NaOH (Cmcm) / r2SCAN+rVV10 / calculated band gap: 4.4 eV